Simulation summary

free-standing (010) slab of monoclinic (P21/c) Hf0.5Zr0.5O2 with 6 cation layers, Hf/Zr in alternate layers, double-sided adsorption, 1 NH3 per side, cell area 27 Å² | HSE06 on r²SCAN+rVV10 geometries (remark: not checked against measurements; sensitive to the arrangement of H; the k-mesh can miss a band edge) | electron affinity (from the bulk band edge, face with the higher vacuum level): 2.03 eV | electron affinity (from the bulk band edge, face with the lower vacuum level): 1.98 eV
AlN(10-10), with one OH on each top Al and one H on each top N, after adsorbing 1.1 HCl per nm², A = 0.93 nm² per surface cell | r²SCAN+rVV10 (remark: from a provisional projection; the starting surface has a lower form) | mean H-O ICOHP (added H bonded to 1 O): -9.24 eV | mean H-O bond order ICOBI (added H bonded to 1 O): 0.74
bare W(110), reaction HfCp(NMe2)3 → Hf(C5H5)(NMe2)2* + NMe2* (HfCp(NMe2)3 = (cyclopentadienyl)tris(dimethylamido)hafnium) at a full inhibitor layer of N,N-dimethylaniline (bound by PhNMe2 → C8H10N* + ½ H2; 2.0 per nm²), 1.48 nm² cell, gas at 10 Pa | transition-state theory on r²SCAN+rVV10 (remark: not checked against measurements; from a constrained structure, not a true saddle; with estimated vibrations) | log10 of the prefactor of the reaction from the adsorbed state in s⁻¹ (250 °C): 8.2 | log10 of the rate constant of the reaction from the adsorbed state in s⁻¹ (250 °C): -55.5
B2 RhBe | r2SCAN meta-GGA (remark: not checked against measurements) | Fermi surface area summed over both spins: 55.8 Å⁻² | mean Fermi velocity: 8.68 ×10⁵ m/s | density of states at the Fermi level: 0.628 states/(eV atom)
product complex that precedes separation into MoO2Br and SiBr(OSiH3)3 in the vapor-phase MoO2Br2 + Si(OSiH3)3 reaction, doublet; second reactant: a molecular model of an E′ centre, which is a threefold Si with an unpaired electron; surface modeled: silica | ωB97X-D3(BJ) | Mo-Br distance (bond that the reaction breaks): 4.76 Å | Mo-Br Mayer bond order (bond that the reaction breaks): 0.00 | Si-Br distance (bond that the reaction forms): 2.17 Å | Si-Br Mayer bond order (bond that the reaction forms): 1.26
reaction in water in which HF, acting with acetic acid, cleaves the Si–O bond of a Si(OSiH3)3-OH cluster used to model SiO2, 3 extra explicit H2O, [preassociated etchant] = 1 M, associative mechanism | PBE0-D3(BJ)/SMD//B3LYP-D4 (remark: this method missed its lab check) | Gibbs energy of the reactant complex relative to the separated reactants (25 °C): 22.5 kJ/mol | Gibbs energy of the first transition state relative to the separated reactants (Si-F forms and H transfer, 25 °C): 57.1 kJ/mol | Gibbs energy of the first intermediate relative to the separated reactants (adduct, 25 °C): 43.6 kJ/mol | Gibbs energy of the second intermediate relative to the separated reactants (adduct, 25 °C): 32.8 kJ/mol | Gibbs energy of the third transition state relative to the separated reactants (Si-O breaks, 25 °C): 40.3 kJ/mol | Gibbs energy of the product complex relative to the separated reactants (25 °C): 11.4 kJ/mol
the gas-phase ion-pair formation e⁻ + In(CF3)3 → In(CF3)2⁺ + CF3⁻ + e⁻ | ωB97M-V//ωB97X-D3(BJ) (remark: not checked against measurements) | thermochemical threshold energy at 0 K: 8.34 eV
amorphous HfO2 with 6.7×10¹⁴ OH/cm², (cyclopentadienyl)tris(dimethylamido)hafnium adsorbed on a full inhibitor layer of CF3COOH (bound by CF3COOH + OH* → C2O2F3* + H2O; 4.2 per nm²), slab cell with a surface area of 1.19 nm² | transition-state theory on r²SCAN+rVV10 (remark: not checked against measurements; one patch of a glass that a learned potential made; with estimated vibrations) | Arrhenius activation energy of molecular desorption (250 °C): 0.65 eV | log10 of the prefactor of molecular desorption in s⁻¹ (250 °C): 19.1 | log10 of the rate constant of molecular desorption in s⁻¹ (150 °C): 11.4 | log10 of the rate constant of molecular desorption in s⁻¹ (250 °C): 12.9
gaseous CuCp⁺, doublet, cation of: (cyclopentadienyl)copper | ωB97X-D3(BJ) | shortest Cu-C distance (center to ligand): 2.229 Å | longest Cu-C distance (center to ligand): 2.250 Å
pristine TiN(100), reaction [C4H10O3P]* + Ru(chd)(CO)3 → [C4H10O3P]Ru(chd)(CO)2* + CO (Ru(chd)(CO)3 = tricarbonyl(1,3-cyclohexadiene)ruthenium) at a full inhibitor layer of butylphosphonic acid (bound by BuPO3H2 → PC4H10O3* + ½ H2; 5.6 per nm²), slab cell with a surface area of 1.78 nm² | rev-vdW-DF2//r²SCAN+rVV10 (remark: not checked against measurements; from a constrained structure, not a true saddle) | transition-state energy (relative to the separated reactants): 8.10 eV
α-quartz SiO2 (space group P3221), Ag in an interstitial position, total spin moment of 0 μB in the +1 charge state and 1 μB in the 0 charge state | DD-r²SCAN (remark: one charge is never the lowest (negative U); one vibration describes it poorly; such barriers missed their lab check, and real ones can be far lower) | Marcus capture barrier (electron capture at charge +1): 0.02 eV
HfO2:(Nb,N) in the polar Pca2₁ phase, 3.12% cation-site Nb and 1.56% anion-site N, 0 GPa, Hf31NbO63N quasirandom supercell, single configuration | r²SCAN+rVV10 | volume per cation site: 33.06 Å³ | mean polar displacement of the anions from their fluorite sites: 0.285 Å
reaction of the GaN model cluster Ga(OH)2(H2O)-NHGa(OH)2(H2O) with HF2⁻ and NH4⁺ in water that breaks the Ga–N bond, via initial addition of the incoming ligand to the metal, 1 M etchant as a preformed complex, 3 added explicit waters | r²SCAN-D4/SMD//B3LYP-D4 (remark: this method missed its lab check; the change with temperature is unreliable; the metal has fewer neighbors than in many solids, so may react far more easily than its film; the metal may hold too few waters; ωB97M-V's barriers on metals are below measured ones; forms with a further bridge, which can be much lower, were left out) | log10 of the Eyring rate per bond in s⁻¹ (80 °C, 1 mol/L of preassociated etchant): 3.1
gaseous SiH2Br2, name: dibromosilane | binary-encounter-Bethe (BEB) theory on Hartree-Fock orbitals with an ωB97M-V threshold (remark: not checked against measurements) | electron-impact ionization rate coefficient (Maxwellian electrons, kT = 2 eV): 2.6e-16 m³/s | electron-impact ionization rate coefficient (Maxwellian electrons, kT = 3 eV): 2.4e-15 m³/s | electron-impact ionization rate coefficient (Maxwellian electrons, kT = 5 eV): 1.7e-14 m³/s | electron-impact ionization rate coefficient (Maxwellian electrons, kT = 10 eV): 8.6e-14 m³/s
gaseous SeOF4, name: tetrafluorooxoselenium | B2GP-PLYP-D3(BJ)//ωB97X-D3(BJ) (remark: not checked against measurements) | vertical ionization energy: 13.29 eV | adiabatic ionization energy: 12.28 eV | vertical electron affinity: 1.57 eV | anion vertical detachment energy: 5.27 eV
amorphous Ta2O5 with 4.7 OH per nm², reaction [C6H6N]* + MoCl5 → Cl* + [C6H6N]MoCl4 at a full inhibitor layer of aniline (bound by aniline + OH* → C6H6N* + H2O; 3.9 per nm²), less one molecule per cell,, 1.27 nm² cell | optB88-vdW//r²SCAN+rVV10 (remark: not checked against measurements; in the adsorbed product the ligand only bridges to the surface; one patch of a glass that a learned potential made; the slab has a lower form) | reaction energy (from the separated reactants to the adsorbed products): -0.59 eV
non-crystalline In–Ga–Zn oxide with [In]:[Ga]:[Zn] = 1:3:2, 10 non-hydroxyl O atoms (those within 4 Å of the defect) at interstitial H (charge -1; as a hydroxyl; nearest metals Zn at 2.3 Å, Ga at 2.4 Å, Ga at 2.4 Å, In at 2.8 Å and In at 3.2 Å) | r2SCAN meta-GGA (remark: not checked against measurements; a learned potential made the glass; metals trap two of the electrons, and in HSE06 such forms are almost never as stable as charge +1; includes a lasting rearrangement of the glass; without the cell's charged background, about 0.2 eV higher per unit of positive charge) | mean initial-state O 1s binding-energy shift (relative to the same atoms without the defect): 0.16 eV
MoO(acac)* → MoO* + acac* on Mo(110), acac: acetylacetonate | optB88-vdW//rev-vdW-DF2 (remark: the same calculation in rev-vdW-DF2 missed its lab check; the barrier may be far too high, as the path may not begin at the reactant's lowest pose) | activation barrier from the adsorbed reactant: 0.91 eV
the reactant complex of the gas-phase ligand exchange MoO2Cl2 + Al(N(CH3)2)3 → MoO2(N(CH3)2)Cl + Al(N(CH3)2)2Cl, singlet | r²SCAN-D4//ωB97X-D3(BJ) (remark: not checked against measurements) | enthalpy at 298 K relative to the separated reactants: -137.7 kJ/mol
decomposition of surface-bound Ni(PF3)4 to surface-bound Ni(PF3)3 and PF3 on silicon-terminated NiSi2(111) | harmonic transition-state theory on r²SCAN+rVV10//rev-vdW-DF2 (remark: the same calculation in rev-vdW-DF2 missed its lab check on barriers; only an estimate, as no saddle converged) | log10 of the forward rate constant in s⁻¹ (200 °C): -2.8 | log10 of the forward rate constant in s⁻¹ (300 °C): 0.0 | log10 of the forward rate constant in s⁻¹ (400 °C): 1.9 | log10 of the backward rate constant in s⁻¹ (300 °C, per site at unit coverages): -1.1 | log10 of the reaction probability per collision from the gas (300 °C): -13.0
HfO2 in the tetragonal P42/nmc structure with Ba replacing 3.12% of the cations, charge-balanced by vacancies on 1.56% of the O sites, film constrained in plane to the (111) net of the polar phase, biaxially strained by +2%, own lowest-energy orientation, alloy modeled by one Hf31BaO63 SQS | HSE06 on r²SCAN+rVV10 geometries (remark: not checked against measurements; the tetragonal cell is distorted, and is tetragonal only on average) | calculated band gap (counting any defect levels): 5.89 eV
solid Ga(MeCN)Cl3, molecular crystal, space group P21/c | rev-vdW-DF2 | density: 1.969 g/cm³ | lattice constant along the unique axis: 9.130 Å | lowest optical phonon wavenumber at Γ: 14 cm-1
bare Ru(0001), ordered monolayer of the carboxylic acid C11H5F17O2 (R-COOH → RCOO* + ½ H2, R = 1H,1H,2H,2H-perfluorodecyl), 3.17 molecules per nm², 2 per cell | optB88-vdW on rev-vdW-DF2 geometries (remark: not checked against measurements) | reaction energy per molecule (from the uncoated surface and the gas, negative if favourable): -2.52 eV
Al adatom on Al/Au-terminated fluorite AuAl2(110), ideal bulk-truncated surface | r2SCAN meta-GGA (remark: not checked against measurements; this ideal face wouldn't be stable in equilibrium) | Vineyard attempt frequency (across [-110]): 6.3 THz | magnitude of the saddle's imaginary frequency (across [-110]): 2.2 THz